Calculations on Ga₃AsTeSe₂ (Cm) with r²SCAN+rVV10 yield a second-order elastic constant C44 of 36.1 GPa, a second-order elastic constant C55 of 23.6 GPa, a second-order elastic constant C66 of 16.7 GPa, a second-order elastic constant C15 of -9.5 GPa, a second-order elastic constant C25 of 3.0 GPa and a second-order elastic constant C35 of -13.7 GPa.
With r2SCAN meta-GGA, we obtain for Sc₆AsP₂S₃ (C2/m) an imaginary part of the interband dielectric function at 3 eV of 7.6 and an imaginary part of the interband dielectric function at 5 eV of 7.3.
Calculations on Cu5Al (P-62m) with r2SCAN meta-GGA yield a second-order elastic constant C11 of 238 GPa, a second-order elastic constant C12 of 141 GPa, a second-order elastic constant C13 of 88.9 GPa, a second-order elastic constant C33 of 284 GPa and a second-order elastic constant C44 of 48.4 GPa.
Calculations on C₁₉H₁₅BrN₂O (P1̄) with r²SCAN+rVV10 yield a theoretical min. direct gap of 1.88 eV.
Calculations on Mn4Co3Ni (I4/mmm) with r2SCAN meta-GGA yield a Mn 3d partial density of states at the Fermi level per eV per Mn atom of 0.67, a Co 3d partial density of states at the Fermi level per eV per Co atom of 0.90 and a Ni 3d partial density of states at the Fermi level per eV per Ni atom of 0.22.
With r2SCAN meta-GGA, we obtain for AgMgGe₂O₆ (C2/c) (remark: elastically unstable) a second-order elastic constant C46 of 23.2 GPa.
With r2SCAN meta-GGA, we obtain for SrAgF₄ (I4₁/a) an E_form of -2.71 eV atom⁻¹.
Calculations on Sr₃Zn₂Ge₄ (C2/m) with r2SCAN meta-GGA yield an imaginary part of the interband dielectric function at 0.5 eV of 4.9, an imaginary part of the interband dielectric function at 0.75 eV of 9.9, an imaginary part of the interband dielectric function at 1 eV of 17, an imaginary part of the interband dielectric function at 1.25 eV of 16, an imaginary part of the interband dielectric function at 1.5 eV of 13 and an imaginary part of the interband dielectric function at 2 eV of 15.